Simulation summary

[r²SCAN on HSE06 geometries] wurtzite GaN in P63mc, Ge on Ga's site next to a vacancy of Ga, charge +1, spin 3/2, about C1 symmetry, nucleus: Ga with 4 N at 1.93 to 1.94 Å, 1.93 Å from the atom with the most spin (remark: the ground state is unsure; the isotropic part lacks core polarization; in a test radical the isotropic part was over 25% off the all-electron value): A_iso(⁶⁹Ga) = -36.4 MHz, ⁶⁹Ga anisotropic hyperfine parameter b (A∥ = a + 2b) = -0.35 MHz